Crystal, Space group, Theory, Remark, "Energy of mixing ΔE_mix (reference states: Ta4V3 and Ta4Nb3, both in space group P6/mmm) [meV atom⁻¹]"
Ta4NbV2, Cmmm, BLYP, doubtful: it includes the strain energy of another functional's geometry, 0.292